First-principles data

rhombohedral KNbO3 (space group R3m), Ga substituting for Nb, 1 in 9 | r2SCAN+rVV10 | calculated maximum bandgap in the neighbourhood of the Fermi energy 2.485 eV | calculated ε(lowest unoccupied) − ε(highest occupied) 0.000 eV
CaSi2O5 (space group #2), Fe_Si defect (site 5 of 5), on 1 of 8 sublattice sites | r²SCAN | calculated maximum bandgap in the neighbourhood of the Fermi energy 2.386 eV | calculated ε(lowest unoccupied) − ε(highest occupied) 0.637 eV
Al6As5Sb (space group P-4m2), Be substituting for Al (site 3 of 3), 1 in 12 | HSE | calculated maximum bandgap in the neighbourhood of the Fermi energy 1.127 eV | calculated ε(lowest unoccupied) − ε(highest occupied) 0.000 eV
MgHg3Zn2S6 (space group #8), As_S defect (next to 2 Hg and 2 Zn), on 1 of 18 sublattice sites | HSE | calculated maximum bandgap in the neighbourhood of the Fermi energy 0.726 eV | net spin magnetisation per cell 1 μ_B | largest local spin magnetic moment μ_spin 0.254 μ_B
HgGeF6 (space group #148) | HISS | calculated maximum bandgap in the neighbourhood of the Fermi energy 5.957 eV | calculated ε(lowest unoccupied) − ε(highest occupied) 5.957 eV
Ba2LaTaO6 (space group R-3) | GW (G0W0 from PBE) | calculated maximum bandgap in the neighbourhood of the Fermi energy 5.018 eV | calculated ε(lowest unoccupied) − ε(highest occupied) 5.018 eV
LaCuS2 (space group #14), Se_S defect (3-fold site), on 1 of 16 sublattice sites | HSE | calculated maximum bandgap in the neighbourhood of the Fermi energy 2.117 eV | calculated ε(lowest unoccupied) − ε(highest occupied) 2.117 eV
LiMnO2 (space group Fddd), Pb substituting for Li, 1 in 8 | HSE | calculated maximum bandgap in the neighbourhood of the Fermi energy 1.957 eV | calculated ε(lowest unoccupied) − ε(highest occupied) 1.957 eV | net spin magnetisation per cell 1 μ_B
K2PbSeTe (space group #2) | DD-RSH-CAM | calculated maximum bandgap in the neighbourhood of the Fermi energy 2.019 eV | calculated ε(lowest unoccupied) − ε(highest occupied) 2.019 eV
K4NaAt5 (space group #166), At_K (q = 0) defect (site 2 of 2), 30-atom supercell | HSE | calculated maximum bandgap in the neighbourhood of the Fermi energy 1.944 eV | calculated ε(lowest unoccupied) − ε(highest occupied) 1.154 eV | net spin magnetisation per cell 2 μ_B | largest local spin magnetic moment μ_spin 0.957 μ_B
chalcopyrite LiAlTe2, Ga_Al defect, on 1 of 16 sublattice sites | HSE | calculated maximum bandgap in the neighbourhood of the Fermi energy 2.942 eV | calculated ε(lowest unoccupied) − ε(highest occupied) 2.942 eV
MgCd2ZnO4 (space group #10), V_Zn (q = 0) defect, 32-atom supercell | r²SCAN | calculated maximum bandgap in the neighbourhood of the Fermi energy 1.425 eV | calculated ε(lowest unoccupied) − ε(highest occupied) 0.000 eV
ScAlN2 (space group P2/m), Si substituting for Al (site 2 of 2), 1 in 6 | HSE | calculated maximum bandgap in the neighbourhood of the Fermi energy 1.745 eV | calculated ε(lowest unoccupied) − ε(highest occupied) 0.000 eV
CuGaSnSe4 (space group #82), Ga_Sn (q = 0) defect, 35-atom supercell | GGA-PBEsol | calculated maximum bandgap in the neighbourhood of the Fermi energy 0.417 eV | calculated ε(lowest unoccupied) − ε(highest occupied) 0.000 eV; vs measured: undoped CuGaSnSe4 (tetragonal): band gap = 1.42 eV
KTl2TaSe4 (space group #121), V_Se (q = 0) defect, 32-atom supercell | HSE | calculated maximum bandgap in the neighbourhood of the Fermi energy 1.703 eV | calculated ε(lowest unoccupied) − ε(highest occupied) 1.065 eV
Ga4P3As (space group I-42m), Zn substituting for Ga, 25% Zn | LDA | calculated maximum bandgap in the neighbourhood of the Fermi energy 1.022 eV | calculated ε(lowest unoccupied) − ε(highest occupied) 0.000 eV; vs measured: GaP0.75As0.25 (alloy, F-43m): band gap = 2.12 eV (300 K, indirect, single-crystal epitaxial film, optical measurement)
SrAl2Ge2O8 (space group P-3), N substituting for O (2-fold site), 1 in 24 | GGA-PBEsol | calculated maximum bandgap in the neighbourhood of the Fermi energy 2.257 eV | calculated ε(lowest unoccupied) − ε(highest occupied) 0.000 eV
InGa2Al5As8 (space group Cm), neutral In-on-Ga antisite (site 2 of 2), 32-atom cell | MGGAC | calculated maximum bandgap in the neighbourhood of the Fermi energy 1.929 eV | calculated ε(lowest unoccupied) − ε(highest occupied) 1.929 eV
Y6ScInN8 (space group #10) | GGA-PBEsol | calculated maximum bandgap in the neighbourhood of the Fermi energy 0.405 eV | calculated ε(lowest unoccupied) − ε(highest occupied) 0.405 eV
BaMgS2O8 (space group #148) | HSE | calculated maximum bandgap in the neighbourhood of the Fermi energy 8.160 eV | calculated ε(lowest unoccupied) − ε(highest occupied) 8.160 eV
Na2AcYS4 (space group #10) | HSE | calculated maximum bandgap in the neighbourhood of the Fermi energy 3.415 eV | calculated ε(lowest unoccupied) − ε(highest occupied) 3.415 eV
Ga3AlAs2Sb2 (space group C2), Sn substituting for Ga (site 2 of 2), 1 in 12 | GGA-PBEsol | calculated maximum bandgap in the neighbourhood of the Fermi energy 0.293 eV | calculated ε(lowest unoccupied) − ε(highest occupied) 0.000 eV
H3GaNF3 (space group C2), Zn substituting for Ga, 1 in 6 | evGW0@r2SCAN | calculated maximum bandgap in the neighbourhood of the Fermi energy 5.321 eV | calculated ε(lowest unoccupied) − ε(highest occupied) 4.061 eV
monoclinic ZnAs2 | evGW0@r2SCAN | calculated maximum bandgap in the neighbourhood of the Fermi energy 0.827 eV | calculated ε(lowest unoccupied) − ε(highest occupied) 0.827 eV; vs measured: band gap = 0.92 eV
Cu2CdSiS2Se2 (space group #5) | SG4 | calculated maximum bandgap in the neighbourhood of the Fermi energy 0.651 eV | calculated ε(lowest unoccupied) − ε(highest occupied) 0.651 eV
Cd5SSe4 (space group #119), Ga_Cd defect (site 2 of 3), on 1 of 15 sublattice sites | HSE | calculated maximum bandgap in the neighbourhood of the Fermi energy 1.348 eV | calculated ε(lowest unoccupied) − ε(highest occupied) 0.000 eV
BaSn2Te3 (space group #26), V_Ba (q = 0) defect, 24-atom supercell | HSE | calculated maximum bandgap in the neighbourhood of the Fermi energy 0.669 eV
Sn2Ge2Se3Te (space group #6), Sb_Te defect (3-fold site), on 1 of 4 sublattice sites | HSE | calculated maximum bandgap in the neighbourhood of the Fermi energy 0.760 eV | calculated ε(lowest unoccupied) − ε(highest occupied) 0.000 eV
BaH5O3Cl (space group #129), Sr_Ba defect, on 1 of 4 sublattice sites | SCAN0 | calculated maximum bandgap in the neighbourhood of the Fermi energy 7.845 eV | calculated ε(lowest unoccupied) − ε(highest occupied) 7.845 eV
SrBi2O6 (space group #193), V_O (q = 0) defect, 36-atom supercell | sX-LDA | calculated maximum bandgap in the neighbourhood of the Fermi energy 0.807 eV | calculated ε(lowest unoccupied) − ε(highest occupied) 0.807 eV; vs measured: undoped SrBi2O6 (P-31m): optical gap = 1.93 eV (diffuse reflectance)
chalcopyrite AgGaSe2 | HSE | calculated maximum bandgap in the neighbourhood of the Fermi energy 1.387 eV | calculated ε(lowest unoccupied) − ε(highest occupied) 1.387 eV; vs measured: band gap = 1.8 eV (chalcopyrite, 298 K)
MgHg2Zn2Te5 (space group #8), Hg_Zn (q = 0) defect (site 1 of 2), 30-atom supercell | N12-SX | calculated maximum bandgap in the neighbourhood of the Fermi energy 0.930 eV | calculated ε(lowest unoccupied) − ε(highest occupied) 0.930 eV